Sc₅Ir₂ (C2/c, no. 15)
functional: r2SCAN
Sc 3d partial density of states at the Fermi level per eV per Sc atom: 0.92
Ir 5d partial density of states at the Fermi level per eV per Ir atom: 0.13

Ca₂Mg₃Ag₂ (C2/m, no. 12)
functional: r2SCAN
ħω_p: 4.98 eV
Fermi-surface rms average of vF: 7.18 ×10⁵ m/s
figure of merit ρ0λ: 15.2 ×10⁻¹⁶ Ω m²
ωp,min: 4.08 eV
largest principal value of ωp: 5.84 eV
ρλ along the most favorable axis: 11.8 ×10⁻¹⁶ Ω m²

Pd2Cu2Al3 (R-3m)
functional: r2SCAN
ε2 at 3 eV excluding the intraband (Drude) term: 12
ε2 at 5 eV excluding the intraband (Drude) term: 6.8

AgSeH (Ama2)
functional: r2SCAN
distance to the convex hull: 12 meV atom⁻¹
cohesive energy per atom: 2.64 eV/atom
volumetric mass density: 5.17 g/cm^3

La₄O₄(PO₄)Cl (Pmn2₁, no. 31)
functional: r2SCAN
bandgap (r2SCAN, SOC not included): 4.91 eV

FePd₆Te (P4/mmm, no. 123)
functional: r2SCAN
mean interband ε″ (800–2500 nm): 49

LaYSb (I4/mmm)
functional: r2SCAN+rVV10
R(450 nm): 39 %
R(550 nm): 34 %
R(633 nm): 33 %
R(650 nm): 35 %

Ti₆RhP₂ (P6̄2m, no. 189)
functional: r2SCAN
R(450 nm): 49 %
R(550 nm): 56 %
R(633 nm): 61 %
R(650 nm): 61 %

Sr2RhCu (Amm2)
functional: r2SCAN
ρλ along the worst axis: 66.6 ×10⁻¹⁶ Ω m²

CrPd₃Au₂ (Cmmm, no. 65)
functional: r2SCAN
electronic DOS at the Fermi energy: 0.78 per eV per atom

Ti2TaSn (Cmcm)
functional: r2SCAN
absolute value of the nuclear quadrupole coupling constant of tantalum: 995 MHz
position of the highest-frequency peak in the tantalum NQR spectrum: 213 MHz
Sn-site Vzz: -1.54 ×10²¹ V/m²
asymmetry parameter of the electric field gradient at Sn: 0.72

C6H14Cl3N2NaO8 (P-1)
functional: HSE06
calculated energy band gap: 4.43 eV

La4P3Cl (Cmmm)
functional: r2SCAN+rVV10
E_f: -1.96 eV/atom

Sr2CuUO6 (C2/m)
functional: HSE06
maximum absolute site-projected moment within Cu spheres: 0.74 μ_B

C₁₄H₂₀N₂O₂ (P2₁, no. 4)
functional: r2SCAN+rVV10
mean Bader charge on carbon atoms: 0.25 e
mean Bader charge on hydrogen atoms: 0.07 e
mean Bader charge on oxygen atoms: -1.22 e
mean Bader charge on nitrogen atoms: -1.20 e

Hf₂ZrIn (I4/mmm, no. 139)
functional: r2SCAN
ε2 at 0.5 eV excluding the intraband (Drude) term: 66
ε2 at 0.75 eV excluding the intraband (Drude) term: 50
ε2 at 1 eV excluding the intraband (Drude) term: 38
ε2 at 1.25 eV excluding the intraband (Drude) term: 28
ε2 at 1.5 eV excluding the intraband (Drude) term: 28
ε2 at 2 eV excluding the intraband (Drude) term: 22

YGa (Pm3̄m, no. 221)
functional: r2SCAN
ε2 at 0.5 eV excluding the intraband (Drude) term: 1.3
ε2 at 0.75 eV excluding the intraband (Drude) term: 7.4
ε2 at 1 eV excluding the intraband (Drude) term: 24
ε2 at 1.25 eV excluding the intraband (Drude) term: 44
ε2 at 1.5 eV excluding the intraband (Drude) term: 38
ε2 at 2 eV excluding the intraband (Drude) term: 30

MgCdTe₂ (Pmc2₁, no. 26)
functional: r2SCAN+rVV10
mh* (∥ a): 1.0 m₀
effective hole mass parallel to b: 1.1 m₀
m*h,∥c: 1.4 m₀

Co3SnB (Pm-3m)
functional: r2SCAN
remark: metallic, and in good metals electrons carry most of the heat
B/G ratio: 1.95
longitudinal acoustic velocity: 5.98 km/s
transverse sound velocity: 3.30 km/s
Debye sound velocity vD: 3.68 km/s
TD: 486 K
κ_min: 1.4 W/m·K

CsK₂CuO₂ (I4/mmm, no. 139)
functional: HSE06
calculated smallest direct gap: 3.05 eV
calculated band gap with SOC: 2.89 eV

SmRh2B2C (I4/mmm)
functional: r2SCAN
R(450 nm): 52 %
R(550 nm): 49 %
R(633 nm): 48 %
R(650 nm): 48 %

Rb6HgSe4 (P63mc)
functional: r2SCAN+rVV10
hydrostatic pressure coefficient of the energy gap: 17.9 meV/GPa
calculated change in band gap per unit volumetric strain: -0.33 eV
calculated logarithmic volume derivative of the minimum direct bandgap: -0.33 eV
bulk modulus of elasticity: 18.5 GPa

LaFeIn₅ (P4/mmm, no. 123)
functional: r2SCAN
logarithmic volume derivative of the magnetic moment: 0.70
bulk modulus of elasticity: 59.4 GPa

Na₃CeTi₂Se₆ (C2/m, no. 12)
functional: r2SCAN
E_f: -1.55 eV/atom